Simulation summary

Q: What does r2SCAN meta-GGA give for Cs2GaH3P4O14 (P2_1/c)?
A: The VB1–VB2 splitting is 0.00 eV.

Task: estimate the r2SCAN meta-GGA result for Li2YAsO (P4/mmm).
Answer: VB1–VB2 splitting 0.00 eV

Q: What does r2SCAN meta-GGA give for Tutton salt Cs2Zn(SO4)2·6H2O?
A: The VB1–VB2 splitting is 0.00 eV.

Task: estimate the r2SCAN+rVV10 result for C4H11AuBIN2 (P-1).
Answer: VB1–VB2 splitting 0.75 eV

Q: What does r2SCAN+rVV10 give for C10H8BrN (P2_1/c)?
A: The VB1–VB2 splitting is 0.00 eV.

Q: What does r2SCAN meta-GGA give for rhombohedral KIO3 (R3m)?
A: The VB1–VB2 splitting is 0.85 eV.

Q: What does r2SCAN meta-GGA give for CsY2Ag3S5 (Cmcm)?
A: The VB1–VB2 splitting is 0.00 eV.

Q: What does r2SCAN+rVV10 give for C14H11ClN2OS (P-1)?
A: The VB1–VB2 splitting is 0.07 eV.

Q: What does r2SCAN+rVV10 give for C9H5Cl2NO (P2/c)?
A: The VB1–VB2 splitting is 0.00 eV.

Task: estimate the r2SCAN+rVV10 result for BaLaAuTe3 (Pnma).
Answer: VB1–VB2 splitting 0.05 eV

Q: What does r2SCAN meta-GGA give for CsLi3Y2S5 (Cmcm)?
A: The VB1–VB2 splitting is 0.00 eV.

Task: estimate the r2SCAN+rVV10 result for C18H13BrN2O2 (Pc).
Answer: VB1–VB2 splitting 0.00 eV

Task: estimate the r2SCAN+rVV10 result for Rb3AgSe2 (R-3c).
Answer: VB1–VB2 splitting 0.00 eV

Task: estimate the r2SCAN+rVV10 result for KCe2Ag3S6 (C2/m).
Answer: VB1–VB2 splitting 0.06 eV

Q: What does r2SCAN+rVV10 give for LaIBrF (R3m)?
A: The VB1–VB2 splitting is 0.00 eV.

Task: estimate the r2SCAN+rVV10 result for Ba2MgAsP (Cmc21).
Answer: VB1–VB2 splitting 0.19 eV